Simulation summary

Compound & Space group & Case & Functional & Remark & Result \\
\hline
bare Mo(110) surface & - & bis(ethylbenzene)molybdenum adsorbed on a full inhibitor layer of ethanol (bound by EtOH → C2H5O* + ½ H2; 5.9 per nm²), less one molecule per cell,, 10 Pa gas pressure, 1.54 nm² cell & transition-state theory on r²SCAN+rVV10 & not checked against measurements; the reference layer relaxed to a lower form; with estimated vibrations & log10 of the equilibrium fractional coverage by the intact molecule at 250 °C, ignoring reactions -7.7 \\
bare W(110) surface & - & HfI4 adsorbed on a full inhibitor layer of (dimethylamino)trimethylsilane (bound by SiMe3(NMe2) → SiC5H14N* + ½ H2; 2.0 per nm²), less one molecule per cell,, 1.48 nm² supercell & transition-state theory on rev-vdW-DF2//r²SCAN+rVV10 & not checked against measurements; with estimated vibrations & Arrhenius activation energy of molecular desorption at 250 °C 4.24 eV; log10 k$_{des}$ (k$_{des}$ in s⁻¹) for desorption of the intact molecule at 150 °C -31.8; log10 k$_{des}$ (k$_{des}$ in s⁻¹) for desorption of the intact molecule at 250 °C -22.1; log10 k$_{des}$ (k$_{des}$ in s⁻¹) for desorption of the intact molecule at 350 °C -15.5 \\
reaction Ru(dmbd)(CO)3* → Ru(CH3C(CH)C(CH2)CH3)(CO)3* + H* on Ru(0001) precovered with 3.8 NH per nm² & - & 1.59 nm² cell, dmbd: 2,3-dimethylbutadiene & rev-vdW-DF2 & DFT didn't follow the whole path & d(C–H) at the transition state for the bond being cleaved 1.61 Å; abs(ν$_{imag}$) at the TS, rigid slab 863 cm-1; transition-state net Bader charge of the adsorbate -1.43 e; zero-point energy correction to the forward activation energy -0.25 eV \\
AlMe2Cl adsorbed on bare anatase TiO2(001) & - & 0.78 intact molecules per nm² & r²SCAN+rVV10 & the real surface's reconstruction is left out; at best metastable, as a reacted form is lower in r2SCAN+rVV10 & Q$_{Bader}$(adsorbate), net 0.56 e; adsorption-induced vacuum level shift 0.46 eV \\
interstitial O at the coincidence interface of tetragonal WSi2(110) with Ta-terminated WC-type TaN(0001) & - & one solute atom per 0.71 nm², matched at 4:9 surface cells, rotated by 0.2°, TaN strained by 3.1% and 2.3% & DFT-r2SCAN & not checked against measurements; an idealized interface, with no sites tried inside the TaN; the host has moments that may be an artifact; the conductor would break within itself first & free-surface segregation energy (interstitial, bulk WSi$_{2}$ reference, solute on the WSi$_{2}$ fracture face, negative = binding) -4.95 eV \\
[AlBr(H$_{2}$O)$_{5}$]²⁺(aq) & - & octahedrally coordinated, singlet spin state & ωB97M-V/SMD//B3LYP-D4 with no outer waters & - & q$_{IAO}$(Al) 1.37 e; intrinsic atomic orbital (IAO) partial charge of the Br ligand -0.50 e; mean IAO partial charge on the H₂O ligands 0.23 e; q$_{IAO}$(most positive H) 0.460 e \\
r-TiO$_{2}$ (rutile phase) & - & (001) film, 50% of the mismatch with WO$_{2}$ accommodated elastically, space group I$\bar{4}$ & DFT-PBEsol & not checked against measurements & lowest non-acoustic phonon frequency at the gamma point (24-atom cell, LO-TO splitting omitted) 49 cm-1; highest zone-centre optical phonon frequency in the 24-atom cell without LO-TO splitting 765 cm-1 \\
amorphous InGaZnO4 of low density (5.53 g/cm³) & - & O atom (bonded to 2 In and 2 Zn at 1.93 to 2.37 Å), defect-free, quenched sample 5 & HSE06 on r²SCAN geometries & such values missed their lab check; a learned potential made the glass & ¹⁷O quadrupole coupling constant (C_Q) 3.19 MHz \\
the gas-phase reaction Ru(C6H6)(chd) → Ru(chd) + C6H6 & - & chd: 1,3-cyclohexadiene & optB88-vdW//PBE0-D3(BJ) & not checked against measurements & heat of reaction, ΔH, at 298 K 290.0 kJ/mol \\
amorphous In-Ga-Zn-O (In:Ga:Zn = 5:1:6) & - & O atom (neighbours Zn at 1.93 Å (which has 4 O), In at 2.03 Å (6 O), In at 2.25 Å (6 O)), undefected host, quenched structure no. 4, broadening width 1 eV, energies corrected to reproduce the experimental peak in ZnO & LAK with a full core hole on r²SCAN geometries & not checked against measurements; a learned potential made the glass & O K-edge absorption intensity at the top of peak 1 of 2 (as a cross section) 0.90 Mb; O K-edge absorption cross section at the 2nd of 2 peaks 0.74 Mb \\
HfO$_{2}$ in the tetragonal P42/nmc structure with Y replacing 12.5% of the cations, charge-balanced by vacancies on 3.12% of the O sites & - & zero pressure, one Hf$_{28}$Y$_{4}$O$_{62}$ SQS & r²SCAN+rVV10 & the tetragonal cell is distorted, and is tetragonal only on average; the cell is held, and may deform if free & effective IR-active phonon frequency 227 cm-1 \\
amorphous In-Ga-Zn-O (In:Ga:Zn = 1:2:1) & - & O atom (bonded to 1 In, 1 Ga and 1 Zn; 2.72 Å from the defect) at an O vacancy holding two H (charge +2; as one H on metal and a hydroxyl; the missing O was bonded to 1 In, 2 Ga and 1 Zn; nearest metals Zn at 1.8 Å, In at 2.0 Å, Ga at 2.4 Å, Ga at 2.8 Å and Ga at 3.2 Å) & LAK on r²SCAN geometries & such values missed their lab check; a learned potential made the glass; includes a lasting rearrangement of the glass & ¹⁷O quadrupole coupling constant (C_Q) 4.69 MHz \\
amorphous Si3N4 with 4.3 NH2 and 4.3 NH per nm² & - & MoO2Cl2 adsorbed on a full inhibitor layer of acetic acid (bound by AcOH + NH2* → C2H3O2* + NH3; 4.3 per nm²), 1.16 nm² cell & transition-state theory on rev-vdW-DF2//r²SCAN+rVV10 & not checked against measurements; one patch of a glass that a learned potential made; the slab has a lower form; with estimated vibrations & Arrhenius activation energy of molecular desorption at 400 °C 0.78 eV; log10 k$_{des}$ (k$_{des}$ in s⁻¹) for desorption of the intact molecule at 250 °C 9.7; log10 k$_{des}$ (k$_{des}$ in s⁻¹) for desorption of the intact molecule at 400 °C 11.4; log10 k$_{des}$ (k$_{des}$ in s⁻¹) for desorption of the intact molecule at 550 °C 12.4 \\
gaseous (CF3)2CHOH & - & name: hexafluoroisopropanol & B2GP-PLYP-D3(BJ)//ωB97X-D3(BJ) & - & ionisation energy (vertical) 12.40 eV; IE_ad 11.40 eV \\
S substituting for one W atom at a depth of 3.1 Å in Si-terminated tetragonal WSi$_{2}$(112) & - & structural relaxation displaces sulfur from the site & RPBE on rescaled rev-vdW-DF2 geometries & the same calculation in rev-vdW-DF2 missed its lab check on pure metals & substitutional formation energy E$_{f}$ (μ_S from gaseous H$_{2}$S minus H$_{2}$, μ_W from bulk solid W) 3.82 eV; segregation energy E$_{seg}$ with respect to the same type of site at a depth of 5.1 Å (negative if this site is favoured) -0.79 eV \\
monoclinic zirconia & - & Ca$_\text{Zr}$, total magnetic moment 1 μB for q = -1 and 0 μB for q = -2 & DFT-r2SCAN & one charge is never the lowest (negative U); this method missed its lab check & charge-state transition level (2−/1−) referenced to the VBM 0.24 eV; charge-state transition level (2−/1−) under the CBM 3.91 eV \\
loss of H⁻ from TaHCl$_{3}$ on gas-phase electron attachment to leave neutral TaCl$_{3}$ & - & - & B2GP-PLYP-D3(BJ)//ωB97X-D3(BJ) & not checked against measurements; a ground state's spin is unsure & thermochemical onset at 0 K 2.27 eV \\
α-cristobalite SiO$_{2}$(101) at a surface fluorine density of 4.9 nm⁻² & - & ligand transfer F* + Al(CH3)3 → CH3* + AlF(CH3)2, which hands CH3 to a top Si atom (originally bonded to 3 O and 1 F), 1.63 nm² surface cell & ωB97M-V//r²SCAN+rVV10 & r2SCAN+rVV10 missed its lab check on barriers; a higher saddle may lie on the way & activation energy from the adsorbed state 0.63 eV; E$_{TS}$ − E$_{separated}$ reactants 0.15 eV; backward barrier from the adsorbed product state 1.58 eV; overall energy barrier, desorption included (largest energy rise from any state to any later state) 0.66 eV \\
Si_Al point defect in a-Al$_{2}$O$_{3}$ sandwiched by Ru(0001) contacts & - & 2.4 Å from the outermost electrode layer at interface 1, site with 3 O + 2 Ru nearest neighbours, areal density 10.5×10¹³ cm⁻² & DFT-r2SCAN & one site in one model; only its sign was checked against measurements & change in electron barrier height, ΔΦ$_{B}$,n (positive = higher EWF) -0.27 eV \\
Ru on Mo's site in free-standing monolayer 2H-MoTe2 & - & - & DFT-HSE06 & a hybrid suits the metal reservoir poorly; a lower bound, as the guest's own compounds aren't counted; not checked against measurements & E^f[D^0] at the Mo-rich limit, with hcp Ru as the Ru reservoir 0.87 eV; E^f[D^0] at the Te-rich limit, with hcp Ru as the Ru reservoir -0.13 eV \\
adsorbate-free Cu$_{2}$O(111) & - & ordered monolayer of the amine C8H19N (R-NH2 → RNH2*, R = octyl) & rev-vdW-DF2 & not checked against measurements; a non-stoichiometric surface may be more stable; a small difference, which magnifies errors; at one density or more, not every molecule is bonded to the surface; at one density or more, includes a rearrangement of the surface & grafting energy per additional molecule between grafting densities of 3.23 and 4.84 nm⁻² (negative = favourable) -1.1 eV \\
GaN (gallium nitride) & - & Na$_\text{i}$ diffusion, path: the lowest for long-range travel along one line, charge +1 & DFT-r2SCAN & not checked against measurements & diffusion barrier 2.46 eV; migration volume (positive if pressure raises the barrier) 4.8 Å^3; biaxial strain sensitivity of the activation energy for migration, (001) plane, tension positive -206 meV/%; strain sensitivity of the diffusion (migration) barrier, ∂E$_{m}$/∂ε, uniaxial stress along [100], tension positive -69 meV/% \\
amorphous In2O3 & - & In atom (bonded to 5 O; to 6 O without the defect; 3.03 Å from the defect) at an O vacancy (charge +2; the missing O was bonded to 4 In; nearest metals In at 1.9 Å, In at 2.3 Å, In at 2.6 Å, In at 2.8 Å and In at 3.0 Å) & LAK on r²SCAN geometries & such values missed their lab check, which had only other elements; a learned potential made the glass & quadrupole coupling constant C_Q of ¹¹⁵In 189 MHz \\
cubic RuSi (ruthenium monosilicide) & Pm$\bar{3}$m & Cl at a vacancy trap on the Ru sublattice, Cl adjacent to 6 Si and 2 Ru & DFT-r2SCAN & - & d$_{min}$(Cl-Si) 2.23 Å; d$_{min}$(Cl-Ru) 2.44 Å; Cl offset from the closest perfect-lattice Ru position (a vacancy) 0.72 Å \\
amorphous In-Ga-Zn-O (In:Ga:Zn = 1:1:4) & - & Zn atom (bonded to 4 O; to 5 O without the defect; 3.62 Å from the defect) at an O vacancy (charge 0; the missing O was bonded to 1 In, 1 Ga and 1 Zn; nearest metals Ga at 1.4 Å, Zn at 1.5 Å, In at 2.8 Å, Ga at 3.3 Å and Zn at 3.5 Å) & DFT-r2SCAN & such values missed their lab check; a learned potential made the glass & zinc-67 quadrupolar coupling C_Q -8.6 MHz; asymmetry parameter η of the electric field gradient tensor 0.47 \\
ZrF$_{4}$ (bulk) & C2/c & etch reaction ZrF4(s) + 3 C2H6(g) → ZrF(C2H5)3(g) + 3 HF(g) & rev-vdW-DF2//r²SCAN+rVV10 & only r2SCAN+rVV10 has a lab check's verdict & overall energy of reaction per atom etched 9.35 eV \\
gaseous Al(OiPr) & - & name: isopropoxoaluminium & ωB97M-V//ωB97X-D3(BJ) & - & ΔE for cation relaxation from the neutral equilibrium structure -0.16 eV \\
Ta(NH$_{3}$)Cl$_{5}$* isomerization to Ta(HCl)(NH$_{2}$)Cl$_{4}$* on ε-TaN(10$\bar{1}$1) (N termination) & - & - & harmonic transition-state theory on RPBE//rev-vdW-DF2 & only an estimate, as no saddle converged & log10(k$_{f}$/s⁻¹) at 200 °C -7.0; log10(k$_{f}$/s⁻¹) at 300 °C -3.1; log10(k$_{f}$/s⁻¹) at 400 °C -0.6; log10 k$_{r}$ (s⁻¹) for the reverse reaction at 300 °C 13.1 \\
Cu(100) with Cr in a quarter of its top layer & - & - & DFT-PBEsol & the added element's arrangement is assumed & Cr d-band center relative to E$_{F}$, topmost layer 0.44 eV; Cu d-band center relative to E$_{F}$, topmost layer -2.53 eV \\
amorphous Si$_{2}$N$_{2}$O (1.7 NH$_{2}$/nm², 3.4 OH/nm², 3.4 NH/nm²) & - & reaction N-H* + GeH4 → N-GeH3* + H2, 1.18 nm² supercell & r²SCAN+rVV10 & this method missed its lab check on barriers; its edge-sharing tetrahedra may be unusually reactive; one patch of a glass that a learned potential made; the slab has a lower form & activation barrier from the adsorbed state 1.85 eV; energy of the transition state with respect to the separated reactants 1.56 eV \\
a-In-Ga-O (cation ratio In:Ga = 1:5) & - & O atom (bonded to 4 Ga; to 3 Ga without the defect; 4.00 Å from the defect) at an O vacancy holding one H (charge -1; as H on metal; the missing O was bonded to 3 Ga; nearest metals Ga at 1.6 Å, In at 1.8 Å, Ga at 2.1 Å, Ga at 3.1 Å and Ga at 3.4 Å) & DFT-r2SCAN & not checked against measurements; a learned potential made the glass; metals trap two of the electrons, and in HSE06 such forms are almost never as stable as charge +1; without the cell's charged background, about 0.2 eV higher per unit of positive charge; with the core hole its sign may differ & initial-state ΔBE(O 1s) vs. the O mean in the defect-free film 0.41 eV; initial-state O 1s core-level shift (CLS) from the same atom's binding energy in the pristine structure 0.51 eV \\
gas-phase reaction GeH3(OEt) → GeH2(OEt) + H & - & - & CCSD(T)//PBE0-D3(BJ) & - & bond dissociation enthalpy, ΔH_298 352.4 kJ/mol \\